{"formula": "Ga2Al4P2SbAs3", "sg": "P1", "xc": "DFT-HSE06", "remark": "doubtful: it includes the strain energy of another functional's geometry", "mixing enthalpy with respect to Cm GaAl2PAs2 and Cm GaAl2PSb2 [meV/atom]": 8.026}
{"formula": "kesterite Cu2ZnSnS4", "case": "Ga-for-Sn substitution, 1-in-4 replacement", "xc": "DFT-PBE", "lattice parameter along the a axis [Å]": 5.435, "length of lattice vector c [Å]": 10.93, "⟨d⟩ from the doped site to its 4 NNs [Å]": 2.344, "change in cell volume per atom [%]": -1.586}
{"formula": "ordered Sc0.25Ga0.25Al0.5N", "sg": "Pmm2, #25", "case": "Cd-for-Al substitution (site 3 of 4), 12.5% Cd doping", "xc": "DFT-PBEsol", "calculated largest spacing between adjacent energy levels near the Fermi level [eV]": 1.343, "calculated highest occupied to lowest unoccupied eigenvalue gap [eV]": 0.000}
{"formula": "WRe3B8", "sg": "Cm, #8", "case": "neutral B vacancy (site 4 of 4), 24-atom simulation cell", "xc": "DFT-PBEsol", "average DOS within approximately ±0.4 eV of the Fermi level [states/eV per atom]": 0.325}